| compound | space group | theory | calculated band gap with spin-orbit coupling [eV] |
|---|---|---|---|
| Sr7SnTa32O88 | P312 | HSE06 | 3.46 |